We ran PBEsol with ACBN0's U's on tetragonal CuCr₂O₄ in I4₁/amd, No. 141 and found that its average ACBN0 Hubbard U on the p orbitals of the most electronegative anion is 6.7 eV.
When wurtzite-stannite Cu₂ZnSiSe₄ is calculated with PBEsol with ACBN0's U's, the average ACBN0 Hubbard U on the p orbitals of the most electronegative anion is 2.4 eV.